We ran derived from AMSET without the carriers' screening of phonons (r²SCAN's bands fitted to HSE06's, with spin-orbit coupling), and from the phonons' Boltzmann equation (r²SCAN+rVV10) on Sr$_2$GeI$_2$ (space group P2$_1$/m) (temperature: 300) and found that its dimensionless figure of merit at 600 K, optimized over hole concentration, with the phonon thermal conductivity scaled from 300 K is 0.3. We ran HSE06 on TeO3 (space group R-3c) and found that its theoretical minimum direct band gap is 3.01 eV, its density ρ is 6.32 g/cc and its decomposition energy (negative if stable) is -15 meV atom⁻¹. As measured, it has a density of 5.07 g/cm³.